sudburyite (PdSb) | DFT-LDA | DOS near EF (about ±0.2 eV) 0.429 states/eV per atom | Fermi-surface average of vF 8.210 10⁵ m/s
hexagonal Ni₆ZrHf (space group P-6m2), -1.5% (10-10) biaxial strain, out-of-plane dimension fixed | DFT (PBEsol) | DOS near EF (about ±0.2 eV) 0.247 states/eV per atom | ΔE vs. the undeformed cell 8.807 meV/atom | mean in-plane stress σ∥ (positive = tensile) -7.548 GPa
1T-VSe₂ | r2SCAN meta-GGA | DOS near EF (about ±0.2 eV) 0.490 states/eV per atom | Fermi-surface average of vF 1.957 10⁵ m/s | spin polarization around the Fermi energy 81.44 % | maximum site-projected spin moment 1.368 μB
TiNiAl4 (space group Amm2), +3% shear strain between [100] and [001] | DFT (PBE) | DOS near EF (about ±0.2 eV) 0.536 states/eV per atom | ΔE vs. the undeformed cell 3.562 meV/atom | shear stress σs 2.590 GPa
orthorhombic Al₅Ni₃Co₂ (space group Cmmm) | DFT (PBE) | DOS near EF (about ±0.2 eV) 0.466 states/eV per atom
LaCuZn (space group Imm2) | DFT-LDA | DOS near EF (about ±0.2 eV) 0.770 states/eV per atom
trigonal PdNi (space group P-3m1), under uniaxial strain of -2.25% in the [1-100] direction | DFT (PBE) | DOS near EF (about ±0.2 eV) 1.965 states/eV per atom | Fermi-surface average of vF 2.029 10⁵ m/s | spin polarization around the Fermi energy -74.42 % | maximum site-projected spin moment 0.811 μB | ΔE vs. the undeformed cell 3.250 meV/atom | axial stress under uniaxial loading (tensile positive) -3.568 GPa
trigonal MoHfN₂ (space group P-3m1) | r2SCAN meta-GGA (remark: doubtful) | DOS near EF (about ±0.2 eV) 0.418 states/eV per atom
rhombohedral WZrSiN (space group R3m), under 15 GPa | revPBE | DOS near EF (about ±0.2 eV) 0.563 states/eV per atom | Fermi-surface average of vF 3.900 10⁵ m/s
orthorhombic Pb₂ZrO (space group Cmmm) | LAK | DOS near EF (about ±0.2 eV) 0.548 states/eV per atom
MnCoSeTe (space group P3m1) | AM05 | DOS near EF (about ±0.2 eV) 0.845 states/eV per atom | Fermi-surface average of vF 2.951 10⁵ m/s | spin polarization around the Fermi energy -19.21 % | maximum site-projected spin moment 3.312 μB
Hf3ZrCN3 (space group Pmm2), -1% biaxial strain in the (001) plane | DFT (PBE) | DOS near EF (about ±0.2 eV) 0.281 states/eV per atom | ΔE vs. the undeformed cell 4.009 meV/atom | mean in-plane stress σ∥ (positive = tensile) -5.564 GPa